DFT results

Within r2SCAN, Th2Cu (I4/mcm) is found to have an interband ε_2 at 3 eV of 9.6 and an interband ε_2 at 5 eV of 6.1.
Within r2SCAN, Ti2CoAg (P4/mmm, no. 123) is found to have an interband ε_2 at 0.5 eV of 80, an interband ε_2 at 0.75 eV of 48, an interband ε_2 at 1 eV of 26, an interband ε_2 at 1.25 eV of 20, an interband ε_2 at 1.5 eV of 18 and an interband ε_2 at 2 eV of 16.
Within r2SCAN, Sr3Si4 (Immm, no. 71) is found to have an interband ε_2 at 0.5 eV of 24, an interband ε_2 at 0.75 eV of 21, an interband ε_2 at 1 eV of 20, an interband ε_2 at 1.25 eV of 11, an interband ε_2 at 1.5 eV of 7.7 and an interband ε_2 at 2 eV of 5.4.
LaYPd4Sn2 (P-6m2, no. 187) was studied in r2SCAN, where its interband ε_2 at 3 eV equals 10 and its interband ε_2 at 5 eV equals 8.3.
Within r2SCAN, Zr3Sn (Pmmn, no. 59) is found to have an interband ε_2 at 0.5 eV of 75, an interband ε_2 at 0.75 eV of 55, an interband ε_2 at 1 eV of 37, an interband ε_2 at 1.25 eV of 29, an interband ε_2 at 1.5 eV of 24 and an interband ε_2 at 2 eV of 23.
Within r2SCAN, Dy2Mo3Si4 (P21/c, no. 14) is found to have an interband ε_2 at 3 eV of 16 and an interband ε_2 at 5 eV of 10.
Within r2SCAN, HfPdAuZn (F-43m, no. 216) is found to have an interband ε_2 at 0.5 eV of 87, an interband ε_2 at 0.75 eV of 69, an interband ε_2 at 1 eV of 31, an interband ε_2 at 1.25 eV of 17, an interband ε_2 at 1.5 eV of 11 and an interband ε_2 at 2 eV of 5.3.
In6Sn5 (C2/m, no. 12) was studied in r2SCAN, where its interband ε_2 at 0.5 eV equals 183, its interband ε_2 at 0.75 eV equals 110, its interband ε_2 at 1 eV equals 76, its interband ε_2 at 1.25 eV equals 58, its interband ε_2 at 1.5 eV equals 43 and its interband ε_2 at 2 eV equals 22.
Pd3Au12Zn (P4/mmm, no. 123) was studied in r2SCAN, where its interband ε_2 at 3 eV equals 8.4 and its interband ε_2 at 5 eV equals 5.1.
Within r2SCAN, ScZrCu4Al2 (P4/mmm, no. 123) is found to have an interband ε_2 at 0.5 eV of 25, an interband ε_2 at 0.75 eV of 19, an interband ε_2 at 1 eV of 19, an interband ε_2 at 1.25 eV of 23, an interband ε_2 at 1.5 eV of 20 and an interband ε_2 at 2 eV of 14.
Nb6IrPt (Pm-3, no. 200) was studied in r2SCAN, where its interband ε_2 at 0.5 eV equals 131, its interband ε_2 at 0.75 eV equals 81, its interband ε_2 at 1 eV equals 63, its interband ε_2 at 1.25 eV equals 50, its interband ε_2 at 1.5 eV equals 47 and its interband ε_2 at 2 eV equals 37.
Within r2SCAN, Y2NiGe6 (Amm2) is found to have an interband ε_2 at 0.5 eV of 52, an interband ε_2 at 0.75 eV of 45, an interband ε_2 at 1 eV of 44, an interband ε_2 at 1.25 eV of 30, an interband ε_2 at 1.5 eV of 28 and an interband ε_2 at 2 eV of 22.